Calculated properties

Formula; Space group; Case; Theory; Remark; Result
Cu3Co2Pt4; C2/m, #12; -; MACE-MPA-0 (machine-learned potential); -; "shear modulus (Hill average) 70.86 GPa; Young's modulus (Hill average) 189.5 GPa; highest zone-centre vibration of the computed cell 208.0 cm⁻¹; Poisson's ratio (Hill average) 0.337; longitudinal speed of sound in a polycrystal 4.409 km/s; transverse speed of sound in a polycrystal 2.186 km/s"
CoAl6Si2; P31m, #157; neutral Al antisite on the Si site, 27 atoms per supercell; DFT-PBEsol; -; density of states within about 0.4 eV of the Fermi level 0.270 states/eV per atom
Ga4BAs3Sb2; Cm, #8; neutral Ga monovacancy (site 2 of 4), 30 atoms per supercell; vdW-DF-cx; -; "calculated widest gap near the Fermi level 0.262 eV; calculated gap between filled and empty levels 0.000 eV"
Pb2ZrTiO6; Cm, #8; N at the O position (next to 2 Zr), 1 in every 18 substituted; AM05; doubtful: it includes the strain energy of another functional's geometry; substitution energy 5.05 eV
Ti2Cr2GaS8; Imm2, #44; neutral Ga antisite on the Cr site, 26-atom host supercell, chemical potentials taken from the elemental phases; DFT-r2SCAN; -; formation energy 1.20 eV
Ga5P2As2Sb; C2, #5; In at the Ga position (next to 2 As and 2 P), 1 in every 15 substituted; N12-SX; -; "calculated widest gap near the Fermi level 1.690 eV; calculated gap between filled and empty levels 1.690 eV"
Sn3GeO8 (001) surface; Immm, #71; slab thickness = 10.0 Å; DFT-r2SCAN; -; electron affinity 6.07 eV
In4Al3As6Sb; Cm, #8; -; DFT-r2SCAN; -; "lattice constant a 7.340 Å; lattice constant b 4.238 Å; lattice constant c 24.35 Å"
RuSbAs; P2_1/c, #14; -; DFT-PBEsol; -; bulk modulus 147 GPa
cubic Mg2Ge; -; As at the Mg position, 1 in every 32 substituted; DFT-HSE06; -; largest spin moment on one atom 0.030 μB
Rb2PdBr3I; Amm2, #38; -; DFT-HSE06; -; "shear modulus (Hill average) 5.38 GPa; Young's modulus (Hill average) 13.51 GPa; Poisson's ratio (Hill average) 0.255; longitudinal speed of sound in a polycrystal 2.091 km/s; transverse speed of sound in a polycrystal 1.199 km/s; elastic Debye temperature 115.2 K"
In2Ga4SeS5; Cm, #8; -; PET-MAD-S 1.6+D3(BJ) (machine-learned potential); -; formation energy -0.77 eV/atom
ZrTaSi (100) surface; P4/nmm, #129; slab thickness = 9.5 Å; PET-MAD-S 1.6 (machine-learned potential); -; surface energy 2.46 J/m2
PdCu5Zn6; Cmmm; neutral Zn vacancy (next to 6 Cu, 2 Pd and 4 Zn), 36-atom cell, from the pure elements; DFT-PBEsol; -; formation energy 1.35 eV
In3Ga2AlN6; P2, #3; O at the N position (next to 2 Ga and 2 In), 1 in every 12 substituted; BEEF-vdW; doubtful: it includes the strain energy of another functional's geometry; substitution energy -2.03 eV
Rb2PdP2 (100) surface; Cmcm, #63; slab thickness = 6.5 Å; DFT-PBEsol; -; surface energy 0.21 J/m2
AuSnSb2 (100) surface; Cmmm, #65; slab thickness = 11.8 Å; WC; doubtful: it includes the strain energy of another functional's geometry; surface energy 0.32 J/m2
Fe4Co3PtNi2 (010) surface; Amm2, #38; slab thickness = 7.2 Å; DFT-HSE06; -; net magnetic moment 2.03 μB/atom
Mg2CdZnO4; I-42m; (100) surface, 9.4 Å film; DFT-HSE06; -; calculated smallest direct gap 0.978 eV
Ca4LaY3Ir4Zn4; C2, #5; -; r2SCAN+SOC; doubtful: it includes the strain energy of another functional's geometry; energy of mixing from CaLaIrZn and CaYIrZn in the Amm2 structure 1.094 meV/atom
M-type GdTaO4; C2/c, #15; Ti at the Gd position, 1 in every 4 substituted; DFT-HSE06; -; "calculated gap between filled and empty levels 2.732 eV; net spin moment of the cell 22 μB; largest spin moment on one atom 6.842 μB"
Pd4In3Al; P4/mmm, #123; Cd at the In position (next to 1 Al, 5 In and 8 Pd), 1 in every 12 substituted; DFT-HSE06; -; density of states within about 0.4 eV of the Fermi level 0.244 states/eV per atom
IrPd5 (11-20) surface; P-6m2, #187; slab thickness = 6.8 Å; DFT-HSE06; -; density of states within about 0.2 eV of the Fermi level 1.069 states/eV per atom
K2NaBi (10-10) surface; P6_3/mmc, #194; slab thickness = 14.8 Å; DFT (LDA); -; work function 2.68 eV